Task: estimate the HSE06 result for trigonal Hf₂Zr₂P in P-3m1.
Answer: cell volume per atom 21.6 Å^3/atom

Task: estimate the PBEsol result for cubic MgZrIrCo in F-43m.
Answer: heat of formation -0.48 eV atom⁻¹

Q: What does M11-L give for tetragonal YAgZnAl₂ in I4mm?
A: The N(E) within ~0.2 eV of EF is 0.380 states/eV per atom.

Q: What does optB88-vdW give for hexagonal AgSn₂ in P6₃/mmc?
A: The cell volume per atom is 25.1 Å^3/atom.

When ZrO2 (tetragonal, P42/nmc) is measured, the smallest direct gap is 5.87 eV (film, nanostructure, 5 nm layers in Al2O3 nanolaminate, Al2O3 absorption subtracted, optical transmission and reflection).
Q: What does DD-RSH-CAM give for t-ZrO₂ (at 5 gigapascals)?
A: The calculated smallest direct gap is 6.755 eV.

Task: estimate the HSE06 result for tetragonal Sc₂Se in P4/nmm (in the unit cell of Sc₂S).
Answer: calculated band gap 0.00 eV

Q: What does HSE06 give for cubic FeNi₇ in Fm-3m (remark: doubtful: the cell isn't fully relaxed)?
A: The N(E) within ~0.2 eV of EF is 0.324 states/eV per atom, the spin polarization around the Fermi energy is -26.20 % and the largest local magnetic moment (spin contribution) is 3.454 Bohr magnetons.

Q: What does SG4 give for monoclinic ordered ZrTe₀.₇₅Se₀.₂₅ in C2?
A: The cell volume per atom is 22.4 Å^3/atom.

Task: estimate the PBEsol+D3(BJ) result for Ba2AgCu in R3m (-3% biaxial strain in the (11-20) plane).
Answer: N(E) within ~0.2 eV of EF 0.679 states/eV per atom and average Fermi velocity 3.697 10⁵ m/s

Q: What does rVV10 give for Na2LaBiTeS3 in Pm (+0.5% uniaxial strain along [001])?
A: The calculated smallest direct gap is 1.960 eV.

Task: estimate the PBEsol result for trigonal Hf₂CoPtGe₂ in P3m1.
Answer: elastic stiffness c33 217.1 GPa, elastic stiffness c44 89.88 GPa, direction-averaged Drude plasma frequency 2.503 eV, intraband plasma frequency ωp (E ∥ ab) 2.828 eV, c-axis Drude plasma frequency 1.677 eV and direction-averaged ρλ 24.95 10⁻¹⁶ Ω m²

Task: estimate the WC result for Zr2InN in P63/mmc (+0.75% uniaxial strain along [0001]).
Answer: N(E) within ~0.2 eV of EF 0.408 states/eV per atom